At the r2SCAN+D3(BJ) level, C5H8N4O4 (space group Cc) (remark: without LO-TO splitting) shows a highest-frequency Γ mode without LO–TO splitting of 3589 1/cm.

According to SevenNet-l3i5 (machine-learned potential), TiFe5Co3 (space group Imm2) (remark: without LO-TO splitting) has a highest-frequency Γ mode without LO–TO splitting of 326 1/cm.

At the SevenNet-0 (machine-learned potential) level, Mg3VIr4 (space group R-3m) (remark: without LO-TO splitting) shows a highest-frequency Γ mode without LO–TO splitting of 320 1/cm.

At the PBEsol level, Zr2CoPtCu2In2 (space group P-4m2) (remark: without LO-TO splitting) shows a highest-frequency Γ mode without LO–TO splitting of 216 1/cm.

According to PET-OMat-S (machine-learned potential), Zr2IrAu (space group Pmc21) (remark: without LO-TO splitting) has a highest-frequency Γ mode without LO–TO splitting of 222 1/cm.

At the PBEsol level, Rh2Cu2Zn (space group R-3m) (remark: without LO-TO splitting) shows a highest-frequency Γ mode without LO–TO splitting of 250 1/cm.

According to PBEsol, Li3AgCl4 (space group R3m) (remark: without LO-TO splitting) has a highest-frequency Γ mode without LO–TO splitting of 407 1/cm.

At the PET-OMat-S (machine-learned potential) level, Co7Al2 (space group P-3m1) (remark: without LO-TO splitting) shows a highest-frequency Γ mode without LO–TO splitting of 351 1/cm.

At the rVV10 level, C2F6Hg2O6S2 (space group P-1) (at 1.5 GPa) (remark: without LO-TO splitting) shows a highest-frequency Γ mode without LO–TO splitting of 1173 1/cm.

According to PET-OMat-S (machine-learned potential), NaZn2AlSe4 (space group I-42m) (remark: without LO-TO splitting) has a highest-frequency Γ mode without LO–TO splitting of 345 1/cm.

At the PBEsol level, CsMg2Cd2As3 (space group P-4m2) (remark: without LO-TO splitting) shows a highest-frequency Γ mode without LO–TO splitting of 265 1/cm.

At the PBEsol level, NbWIrCu (space group Pmm2) (remark: without LO-TO splitting) shows a highest-frequency Γ mode without LO–TO splitting of 240 1/cm.

At the PBEsol level, TiAu2Al (space group P4/mmm) (remark: without LO-TO splitting) shows a highest-frequency Γ mode without LO–TO splitting of 267 1/cm.

At the vdW-DF level, SnHfBr6 (space group C2/m) (remark: without LO-TO splitting) shows a highest-frequency Γ mode without LO–TO splitting of 191 1/cm.

According to PBEsol, AgGa4AlSe8 (space group P-42m) (remark: without LO-TO splitting) has a highest-frequency Γ mode without LO–TO splitting of 357 1/cm.

According to MACE-MPA-0 (machine-learned potential), quaternary Heusler CrFeCoGe (remark: without LO-TO splitting) has a highest-frequency Γ mode without LO–TO splitting of 221 1/cm.

According to SevenNet-0 (machine-learned potential), WMoSi4C6 (space group P3m1) (remark: without LO-TO splitting) has a highest-frequency Γ mode without LO–TO splitting of 834 1/cm.

According to PET-MAD-S 1.6 (machine-learned potential), CaSn2 (space group R-3m) (remark: without LO-TO splitting) has a highest-frequency Γ mode without LO–TO splitting of 178 1/cm.

According to MACE-MPA-0 (machine-learned potential), Ni2AuIn (space group F-43m) (remark: without LO-TO splitting) has a highest-frequency Γ mode without LO–TO splitting of 165 1/cm.

At the MACE-MPA-0 (machine-learned potential) level, Ga6N3P2As (space group Pmm2) (remark: without LO-TO splitting) shows a highest-frequency Γ mode without LO–TO splitting of 416 1/cm.

At the r2SCAN level, PbBrCl (space group Cmmm) (remark: without LO-TO splitting) shows a highest-frequency Γ mode without LO–TO splitting of 220 1/cm.

According to PBEsol, Ta4Al23 (space group P6_3/mmc) (remark: without LO-TO splitting) has a highest-frequency Γ mode without LO–TO splitting of 430 1/cm.

At the MACE-MPA-0 (machine-learned potential) level, LaPt4Si (space group Cmmm) (remark: without LO-TO splitting) shows a highest-frequency Γ mode without LO–TO splitting of 261 1/cm.

At the PBEsol level, SrAu2Zn2 (space group P4/nmm) (remark: without LO-TO splitting) shows a highest-frequency Γ mode without LO–TO splitting of 189 1/cm.

At the rVV10 level, CoIr4Zn (space group P4/mmm) (remark: without LO-TO splitting) shows a highest-frequency Γ mode without LO–TO splitting of 237 1/cm.

According to SevenNet-l3i5 (machine-learned potential), Hf4MoSi3 (space group I4/mcm) (remark: without LO-TO splitting) has a highest-frequency Γ mode without LO–TO splitting of 375 1/cm.

According to SevenNet-l3i5 (machine-learned potential), TaCoNi2 (space group P4/mmm) (remark: without LO-TO splitting) has a highest-frequency Γ mode without LO–TO splitting of 282 1/cm.

According to PBEsol, Ta2CuCo3Ni2 (space group Cmmm) (remark: without LO-TO splitting) has a highest-frequency Γ mode without LO–TO splitting of 290 1/cm.

According to PET-MAD-S 1.6 (machine-learned potential), Cd4ZnS5 (space group I-4m2) (remark: without LO-TO splitting) has a highest-frequency Γ mode without LO–TO splitting of 303 1/cm.

At the PBEsol level, Mg3SeTe2 (space group P-3m1) (remark: without LO-TO splitting) shows a highest-frequency Γ mode without LO–TO splitting of 289 1/cm.

According to PET-MAD-S 1.6 (machine-learned potential), NbTa2SiC4 (space group P3m1) (remark: without LO-TO splitting) has a highest-frequency Γ mode without LO–TO splitting of 789 1/cm.

At the r2SCAN+D3(BJ) level, CBr2Se4 (space group Pna2_1) (at 0.5 gigapascals) (remark: without LO-TO splitting) shows a highest-frequency Γ mode without LO–TO splitting of 900 1/cm.